First-principles data

Compound, Space group, Functional, Volume [Å^3/atom]
AuRhGeS4, Imma, DFT-r2SCAN, 18.5